1. cubic K2GeF6 (110), 8.7 Å thick: HISS ionization energy 11.14 eV
2. Pb1 S2 Sn1 in R3m, Ge_{Sn}, 1 in every 7 substituted: r2SCAN+rVV10 unit-cell edge length a 4.007 Å, c 22.34 Å, average distance from the dopant site to its 6 nearest neighbors 2.847 Å, relative change in volume per atom -1.039 %
3. Cr1 Ir3 in Pm-3m, Ru_{Cr}, 1 in every 8 substituted: r2SCAN (remark: doubtful) energy of substitution 0.80 eV
4. Zr3CrAl2C2 in P3m1, Mn substituting for Cr, 1 in 4: r2SCAN energy of substitution -0.14 eV
5. Mg3 Rh4 Ti1 in P4/mmm, Pd_{Rh}, 1 in every 16 substituted: HSE06 near-Fermi-level density of states (DOS, window half-width ≈ 0.4 eV) 0.285 states/eV per atom
6. LaCoO3 in Pnma, (001) surface, 8.1 Å film: HSE06 maximum site-projected spin moment 1.888 Bohr magnetons
7. TiAs2-type HfSb2 (010), 18.7 Å thick: r2SCAN vacuum work function 4.94 eV
8. Cu1 In1 Pd4 in C2/m: PET-MAD-S 1.6 (machine-learned potential) formation enthalpy -0.33 eV atom⁻¹
9. Al2 Ba1 S4 in I422: MACE-MPA-0 (machine-learned potential) formation enthalpy -1.49 eV atom⁻¹
10. Ga2 La1 in Fd-3m: PBEsol near-Fermi-level density of states (DOS, window half-width ≈ 0.4 eV) 0.578 states/eV per atom
11. Au1 La2 Rh2 (100) in P4/mbm, 11.1 Å thick: SevenNet-l3i5 (machine-learned potential) surface energy γ 0.83 J/m^2
12. Mo2 Rh1 Ti2 (110) in I4/mmm, 8.8 Å thick: BEEF-vdW near-Fermi-level density of states (DOS, window half-width ≈ 0.2 eV) 0.873 states/eV per atom
13. Mg1 Rh2 Si1 in Fm-3m, neutral Si_{Mg}, relative to the pure elements, supercell of 32 atoms: HSE06 (remark: doubtful: it includes the strain energy of another functional's geometry) defect formation enthalpy ΔHf 0.81 eV
14. ordered W0.5Mo0.5Si in P4mm, Ta_{Mo}, 1 in every 8 substituted: PBEsol near-Fermi-level density of states (DOS, window half-width ≈ 0.4 eV) 0.321 states/eV per atom
15. Mg8Pt2Ni in C2/m, (110) surface, 4.3 Å film: r2SCAN near-Fermi-level density of states (DOS, window half-width ≈ 0.2 eV) 0.509 states/eV per atom
16. ordered InAs0.25Sb0.75 in I-42m, neutral Sb_{As}, 32-site supercell: r2SCAN average outward displacement of the defect's nearest neighbors 0.133 Å, largest displacement magnitude among host-lattice atoms 0.134 Å
17. monoclinic LaTaO4 in P21/c, (001) surface, 7.6 Å film: PBEsol computed bandgap energy 4.01 eV
18. In2SeS in Imm2, sheet, 2 layers: HSE06+D3(BJ) ionization energy 6.37 eV
19. Ba4 O3 S1 in P-43m: HSE06 formation enthalpy -2.38 eV atom⁻¹
20. Co1 Rh1 Si2 Sr1 in I-4m2, Sn_{Si}, 1 in every 10 substituted: PBEsol energy of substitution 1.06 eV
21. Zr4PdAg in P4/mmm, neutral Zr vacancy (12-fold site), 24-atom cell, from the pure elements: r2SCAN defect formation enthalpy ΔHf 3.04 eV
22. Nb2 Ti3 (001) in I4/mmm, 7.3 Å thick: WC (remark: doubtful: it includes the strain energy of another functional's geometry) surface energy γ 1.85 J/m^2
23. Cu2 Ge1 S2 Se2 Zn1 in Pmn21, I_{S} (site 1 of 2), I doping level: 25%: r2SCAN unit-cell edge length a 7.825 Å, unit-cell parameter b 6.862 Å, c 6.465 Å, average distance from the dopant site to its 4 nearest neighbors 2.767 Å, relative change in volume per atom 7.933 %
24. Cd1 Cs2 I4 in P21/m, Ga_{Cd}, 1 in every 4 substituted: DD-RSH-CAM computed highest occupied to lowest unoccupied eigenvalue gap 2.284 eV, cell spin magnetic moment 1 Bohr magnetons, maximum site-projected spin moment 0.318 Bohr magnetons